{"formula": "monoclinic Sc3In2YO6", "sg": "C2/m, no. 12", "xc": "AM05", "remark": "doubtful: it includes the strain energy of another functional's geometry", "YScO2–InScO2 mixing energy (R-3m endmembers as reference) [meV/atom]": 23.90}